Simulation summary

We ran HSE06 ΔSCF on r²SCAN+rVV10 geometries on an N atom (bonded to 3 C; one of 2 alike) of intact adsorbed 1,3-dimethylimidazol-2-ylidene on Si0.5Ge0.5(100)-(2×1), with one H on each dimer atom (coverage 0.82 per nm²) (remark: one random arrangement of the alloy; at best metastable, as a reacted form is lower; a bond of the surface opens; less sure, as electrons probably drifted into a level that the hole pulls down) and found that its N 1s XPS peak position on a binding-energy scale zeroed at the adsorbate-free surface's vacuum level and calibrated with one measured line is 406.65 eV.

When an ordered monolayer of the phosphonic acid C11H23O3P (R-PO(OH)2 → RPO3H* + H*, R = undec-10-enyl, H* on a surface anion) on clean α-Al2O3(0001) surface (surface density 2.56 molecules per nm², 1 in each cell) is calculated with optB88-vdW on rev-vdW-DF2 geometries (remark: this kind of calculation missed its lab check; such changes were mostly too negative; protons moved, so the layer isn't quite the equation's product; includes a rearrangement of the surface), the work function change upon coating (vacuum level shift, no band bending) is -0.28 eV.

When the reaction O-H* + HfCp2Me2 → O-Hf(C5H5)Me2* + CpH (HfCp2Me2 = bis(cyclopentadienyl)dimethylhafnium) at a full inhibitor layer of acetylacetone (enol) (bound by Hacac + OH* → C5H7O2* + H2O; 3.3 per nm²), less one molecule per cell, on non-crystalline HfO2 with 6.7 surface OH groups per square nanometer (A = 1.19 nm², P = 10 Pa) is calculated with transition-state theory on optB88-vdW//r²SCAN+rVV10 (remark: not checked against measurements; from a constrained structure, not a true saddle; one patch of a glass that a learned potential made; with estimated vibrations), the log10 of the forward rate constant from the adsorbed state (s⁻¹) at 250 °C is -27.5.

We ran r²SCAN on a freestanding (001) thin film (t = 3.06 nm) of nickel monosilicide (space group Pnma) (atomic layers: 44, termination: Si on Ni (both faces), unrelaxed first interlayer spacing: 0.59 Å, temperature: 300 K, current direction: [100]) (remark: not checked against measurements; a slightly lower magnetic state may exist) and found that its ballistic electrical conductance per unit transverse length is 21.5 G₀/nm, its area-specific ballistic conductance G_bal/A is 0.543 ×10¹⁵ S/m², its ratio of ballistic conductance per cross-sectional area to that of the bulk is 0.838 and its bulk-normalized conductivity (CRTA, same τ as bulk) is 0.700.

We ran HSE06 (relaxed in HSE06) + transition-state theory with r²SCAN prefactors on an O vacancy in amorphous In-Ga oxide (In:Ga = 3:1) (180-atom sample no. 8) (remark: a learned potential made the glass; not checked against measurements; the highest saddle's energy is only estimated; corrected for the glass's own relaxation) and found that its log D (base 10, D in cm²/s) for the +2 charge state at 100 °C is -21.3, its log D (base 10, D in cm²/s) for the +2 charge state at 200 °C is -16.7, its log D (base 10, D in cm²/s) for the +2 charge state at 300 °C is -13.7 and its log D (base 10, D in cm²/s) for the +2 charge state at 400 °C is -11.6.

When the reaction Si-CH3 + NH3 → Si-NH2 + CH4 of one molecule with one Si-CH3 bond in amorphous SiCN:H with a hydrogen content of 39 at.% (simulation cell Si36N22C28H54) (for one 1.87 Å Si–C bond selected for low transition-state energy, attacked Si coordinated by 2 N and 2 C, leaving C by 3 H and 1 Si, at 109°, 110° and 114° to the breaking bond) is calculated with rev-vdW-DF2 on r²SCAN+rVV10 geometries (remark: the same calculation in r2SCAN+rVV10 missed its lab check on reaction energies; the glass is a bond-switching model), the ΔE_rxn (vs. free molecule + empty glass, by-product removed to the gas phase, negative = favourable) is -0.86 eV.

We ran ωB97M-V/SMD//B3LYP-D4 with no outer waters on the aqueous conversion of [VO2(C3H2O4)(H2O)]⁻ (distorted trigonal bipyramidal, singlet, ligand bound by 2 carboxyl O) to [VO2(C3H2O4)(H2O)2]⁻ (octahedral, singlet, ligand bound by 2 carboxyl O) (balanced by liquid water; ligand, in any protonation state: malonate) (remark: not checked against measurements) and found that its Gibbs energy change under standard-state conditions at 25 °C is 17.2 kJ mol⁻¹.

We ran LDA on tetragonal P42/nmc ZrO2 containing 12.5 substitutional Si atoms per 100 cation sites (dopants successively filling adjacent cation sheets normal to the polar phase's [100] direction) (no applied stress or strain, modeled with a Zr28Si4O64 cell) (remark: the same calculation in r2SCAN+rVV10 missed its lab check; the tetragonal cell is distorted, and is tetragonal only on average) and found that its direction-averaged clamped-strain static permittivity is 26.4, its smallest eigenvalue of the static εr tensor at zero strain change is 19.0, its intermediate principal value of the clamped static dielectric tensor is 29.5 and its largest principal low-frequency dielectric constant, clamped (fixed strain) is 30.8.

When the reaction Rh(MeCp)(chd)(g) + 6 (CH3)2NNH2(g) → Rh(s) + C6H6(g) + 6 CH3NCH2(g) + 6 HCN(g) + 21/2 H2(g) (chd: 1,3-cyclohexadiene) is calculated with CCSD(T) with measured sublimation enthalpies, the reaction enthalpy at 298 K is 6.81 eV.

We ran RPBE//r²SCAN+rVV10 on the reaction H(g) + H* → H2(g) (abstraction by a radical) at a surface P atom on GaP(001)-(2×2), H-covered (each dimer carrying one hydrogen atom, supercell area 1.18 nm²) (remark: not checked against measurements) and found that its reaction energy with both reactants and products at infinite separation is -1.32 eV.

We ran B2GP-PLYP-D3(BJ)//ωB97X-D3(BJ) on gaseous As(CF3) (name: (trifluoromethyl)arsenic) (remark: the singlet is spin-contaminated, so the true gap is probably about twice this) and found that its singlet–triplet splitting ΔEST (singlet minus triplet, no ZPE) is 0.36 eV.

When the reaction Ru(tmm)(CO)3 → C7H5O3Ru* + H* (by C-H scission; Ru(tmm)(CO)3 = tricarbonyl(trimethylenemethane)ruthenium) at a full inhibitor layer of acetylacetone (enol) (bound by Hacac → C5H7O2* + ½ H2; 3.3 per nm²) on bare Mo(110) (1.54 nm² cell) is calculated with r²SCAN+rVV10 (remark: not checked against measurements), the ΔE‡ relative to the separated reactants is 2.63 eV, the ETS − EIS, with the adsorbed state as initial state (IS) is 3.17 eV, the ΔETS, inhibited minus uninhibited surface, each at its best site is 7.81 eV and the final-state energy with products adsorbed, relative to reactants at infinite separation is 1.75 eV.

We ran r²SCAN on an O atom (bonded to 3 Ga; 3.96 Å from the defect) at interstitial H (charge -1; as a hydroxyl; nearest metals Ga at 2.3 Å, In at 2.5 Å, In at 2.7 Å, In at 2.9 Å and Zn at 3.2 Å) in amorphous mixed oxide of indium, gallium and zinc in the atomic proportions 2:2:1 (remark: not checked against measurements; a learned potential made the glass; metals trap two of the electrons, and in HSE06 such forms are almost never as stable as charge +1; without the cell's charged background, about 0.2 eV higher per unit of positive charge; with the core hole its sign may differ) and found that its initial-state O 1s core-level binding energy shift relative to the O average in the defect-free film is 0.41 eV and its defect-induced initial-state shift in the O 1s binding energy of the same atom is -0.16 eV.

We ran HSE06 on r²SCAN geometries on an O atom (bonded to 2 Ga and 1 Zn; 3.45 Å from the defect) at an O vacancy (charge +2; the missing O was bonded to 2 In and 1 Ga; nearest metals In at 2.4 Å, In at 2.5 Å, Ga at 2.9 Å, Ga at 3.0 Å and Zn at 3.1 Å) in low-density a-InGaZnO4 model with ρ = 5.53 g·cm⁻³ (remark: such values missed their lab check; a learned potential made the glass) and found that its nuclear quadrupole coupling constant C_Q of ¹⁷O is -5.35 MHz.

We ran DD-PBE0 on fluorine incorporated in place of oxygen in an amorphous Ga-Zn-O network (Ga-to-Zn ratio of 1 to 5) (where the host O had one 1.87 Å bond to Ga and three bonds to Zn of 2.02, 2.03 and 2.12 Å) (remark: a learned potential made the glass; not checked against measurements; one site in one model; the ion has left its site, so it's more like an interstitial near a neutral vacancy) and found that its (+/−) defect level below the bottom of the conduction band is 0.07 eV.

We ran binary-encounter-Bethe (BEB) theory on Hartree-Fock orbitals with an ωB97M-V threshold on gaseous Ti(OtBu)3 (name: tris(tert-butoxo)titanium) (remark: not checked against measurements; Hartree-Fock's electronic state may differ from DFT's) and found that its peak total electron-impact ionisation cross-section is 38.6 Å² and its position of the maximum in the electron ionisation cross-section is 80 eV.